Q: What does MS0 give for an atomically thin sheet of Ge2Bi2Se5 in P-3m1, no. 164 (1L)?
A: The EA is 4.71 eV.

Q: What does DFT (PBEsol) give for Ru_Ir in AlIrF6 in R-3, no. 148 (1 out of 4)?
A: The net spin magnetisation per cell is 1 μ_B and the largest atomic spin magnetic moment is 0.692 μ_B.

Q: What does SevenNet-l3i5 (machine-learned potential) give for a (11-20)-oriented AlNbZrC surface in P-6m2, no. 187 (film 7.9 angstroms in thickness)?
A: The surface energy σ is 1.84 J/m^2.

Task: estimate the r2SCAN meta-GGA result for GaCuTa4 in P4/mcc, no. 124.
Answer: density of electronic states g(E) within roughly 0.4 eV on either side of the Fermi level 0.688 states/eV per atom

Q: What does r2SCAN meta-GGA give for the (100) surface of EuSnF7 in P21 (11.8 Å film)?
A: The surface energy σ is 0.79 J/m^2.

Task: estimate the MS0 result for Sb_Se (site 3 of 4) in SnZrHf2Se8 in P2/m, no. 10 (1 out of 16) (remark: doubtful: it includes the strain energy of another functional's geometry).
Answer: substitutional energy 1.67 eV

Task: estimate the DFT-LDA result for the (001) surface of TiCoP in Pnma (6.8 Å film) (remark: doubtful: it includes the strain energy of another functional's geometry).
Answer: surface energy σ 3.16 J/m^2

Task: estimate the HISS+SOC result for an atomically thin sheet of Hf2S3Te in Pm, no. 6 (2 ML) (remark: doubtful: this k-mesh is coarse for a metal).
Answer: EA 4.85 eV

Q: What does r2SCAN meta-GGA give for neutral V_Ge (site 11 of 15) in Ge15C in P1, no. 1 (supercell of 32 atoms) (remark: doubtful: a label or description may not fit the structure that was computed)?
A: The average outward breathing displacement of the defect's nearest neighbours is -0.543 Å.

Q: What does DFT-LDA give for an atomically thin sheet of VS2 in Cmce, no. 64 (2 ML)?
A: The total magnetic moment per atom is 0.00 μB/atom.

Q: What does mBEEF give for the (110) surface of Cr3Si4 in I4/mmm (6.4 Å film) (remark: doubtful: it includes the strain energy of another functional's geometry)?
A: The surface energy σ is 1.88 J/m^2.

Task: estimate the HSE06 hybrid DFT result for a (110)-oriented LuRbFr2F6 surface in Fm-3m, no. 225 (film 6.8 angstroms in thickness).
Answer: calculated minimum direct band gap 6.759 eV

Task: estimate the r2SCAN meta-GGA result for neutral V_Zr (14-fold site) in Al2Zr5Sb in Fmmm, no. 69 (supercell of 32 atoms).
Answer: average outward breathing displacement of the defect's nearest neighbours 0.002 Å and maximum host-atom displacement 0.074 Å

Task: estimate the mTASK result for neutral C_i in SnAlS2 in R-3m, no. 166 (supercell of 28 atoms).
Answer: density of electronic states g(E) within roughly 0.4 eV on either side of the Fermi level 0.112 states/eV per atom

Task: estimate the HSEsol result for the (110) surface of Bi4S3Se3 in Pmc21 (7.8 Å film).
Answer: ionization potential (IP) 5.84 eV

Task: estimate the SOGGA result for Mg2HgZnS4 in I-42m.
Answer: E_f -0.90 eV/atom

Task: estimate the r2SCAN meta-GGA result for As_S in Th2N2S in P-3m1, no. 164 (1 out of 6) (remark: doubtful: the moment doesn't fit the electron count, so bands are partly filled on this k-mesh).
Answer: net spin magnetisation per cell 0.838 μ_B and largest atomic spin magnetic moment 0.261 μ_B

Q: What does DFT-LDA give for neutral N_i in ZnIr4La2Ge3 in P-4m2, no. 115 (vs. pure elements, 30 atoms/cell) (remark: doubtful: it includes the strain energy of another functional's geometry)?
A: The defect formation enthalpy ΔHf is 0.10 eV.

Q: What does DFT (PBEsol) give for Ga_Sn in SnMnNa2Se4 in I-4, no. 82 (1 out of 4) (remark: doubtful)?
A: The net spin magnetisation per cell is 0.326 μ_B and the largest atomic spin magnetic moment is 3.987 μ_B.

Q: What does HSE06 hybrid DFT give for the (11-20) surface of Pt2Cu3Al2 in R3m (5.5 Å film)?
A: The calculated energy band gap is 0.00 eV.

Task: estimate the r2SCAN meta-GGA result for neutral V_Fe (site 2 of 2) in FeKSSe in P2, no. 3 (vs. pure elements, 48 atoms/cell).
Answer: defect formation enthalpy ΔHf 3.11 eV

Q: What does rev-vdW-DF2 give for an atomically thin sheet of TiZr2Se6 in P-31m, no. 162 (2 ML)?
A: The EA is 5.48 eV.

Task: estimate the MACE-MPA-0 (machine-learned potential) result for Hf substituting for Sc in ScNi2 in Fd-3m (1 in 8).
Answer: substitutional energy 0.03 eV

Q: What does r2SCAN meta-GGA give for Ta_Hf (site 1 of 2) in InHf2Te4 in P2/m, no. 10 (1 out of 8)?
A: The substitutional energy is 1.99 eV.

Q: What does r2SCAN meta-GGA give for Al3InCu2 in Fmm2?
A: The density of electronic states g(E) within roughly 0.4 eV on either side of the Fermi level is 0.326 states/eV per atom and the ΔE_mix vs. I4/mcm Al2Cu and I4/mcm In2Cu is 67.00 meV atom⁻¹.

Task: estimate the HSE06 hybrid DFT result for neutral Cu_i in CuAsSe in Pnma, no. 62 (vs. pure elements, 24 atoms/cell) (remark: doubtful: it includes the strain energy of another functional's geometry).
Answer: defect formation enthalpy ΔHf 1.19 eV

Q: What does MACE-MPA-0 (machine-learned potential) give for CuIrBa2S4O2 in C2/m, no. 12 (remark: doubtful: the cell and its end members may not have kept one structure)?
A: The ΔE_mix vs. I4/m Ba2IrCuO6 and I4/m Ba2IrCuS6 is -11.86 meV atom⁻¹.

Task: estimate the N12 result for Ga_Co (next to 12 Co) in AlCo7 in Fm-3m, no. 225 (1 out of 28).
Answer: density of electronic states g(E) within roughly 0.4 eV on either side of the Fermi level 1.440 states/eV per atom, spin polarization near the Fermi level -57.61 % and largest atomic spin magnetic moment 1.486 μ_B

Q: What does PET-OMat-S (machine-learned potential) give for Ni6CoPt in Pmm2, no. 25?
A: The atomic volume is 11.5 Å3/atom.

Task: estimate the r2SCAN meta-GGA result for a (100)-oriented Pd4RhFe4 surface in I4/mmm, no. 139 (film 7.9 angstroms in thickness).
Answer: mean NN distance 2.530 Å, extent of the slab's atomic coordinates along the surface normal 6.696 Å and smallest interatomic separation 2.426 Å

Task: estimate the TM result for a (11-20)-oriented TlYSSe surface in P63mc, no. 186 (film 10.1 angstroms in thickness).
Answer: calculated minimum direct band gap 1.867 eV

Task: estimate the r²SCAN+D3(BJ) result for the (010) surface of Cs2AuCdO in P21/m (9.7 Å film).
Answer: EA 1.84 eV